First-principles data

formula & system & method & remark & yi at T_sat(1 Torr) \\
\hline
gaseous InC13H27O2 in the saturated vapor over solid In2(C5H9O2)2(C4H9)4 (C5H9O2 has SMILES [O-]CC1CCCO1, C4H9 has SMILES [CH2-]C(C)C) & 1-formula-unit primitive cell of a hypothetical P-1 molecular crystal, packed as in the analogous Al compound & rev-vdW-DF2 & this method missed its lab check on differences between like compounds; melting and decomposition are ignored; this method overstates metal-organics' vapor pressures, on average over tenfold; this functional's sublimation energies depend on the pseudopotentials & 0.027 \\
gaseous Pb2(hmds)2(OiPr)2 in the saturated vapor over solid Pb2(hmds)2(OiPr)2 & crystal of discrete molecules packed in P-1, 1 f.u. in the primitive cell & r²SCAN-D4//rev-vdW-DF2 & the same calculation in rev-vdW-DF2 missed its lab check on differences between like compounds; melting and decomposition are ignored; this method overstates metal-organics' vapor pressures, on average over tenfold & 1 \\
gaseous Cu2(C6H6F9O3P)4(O2CCF3)2 in the saturated vapor over solid Cu2(C6H6F9O3P)4(O2CCF3)2 (C6H6F9O3P has SMILES FC(F)(F)COP(OCC(F)(F)F)OCC(F)(F)F) & molecular crystal, space group P21/c, 2 formula units per primitive cell, an ordered model of a disordered crystal & rev-vdW-DF2 & this method missed its lab check on differences between like compounds; melting and decomposition are ignored; this method overstates metal-organics' vapor pressures, on average over tenfold; a very soft mode may overstate the entropy and pressure; this functional's sublimation energies depend on the pseudopotentials & 0.099 \\
gaseous In2(C4H11OSi)2(CH2SiMe3)4 in the saturated vapor over solid In2(C4H11OSi)2(CH2SiMe3)4 (C4H11OSi has SMILES C[Si](C)(C)C[O-], CH2SiMe3 has SMILES C[Si](C)(C)[CH2-]) & molecular crystal, space group P-1, 2 formula units per primitive cell, hypothetical packing copied from the Ga analogue & r²SCAN+rVV10//rev-vdW-DF2 & the same calculation in rev-vdW-DF2 missed its lab check on differences between like compounds; melting and decomposition are ignored; a very soft mode may overstate the entropy and pressure & 1 \\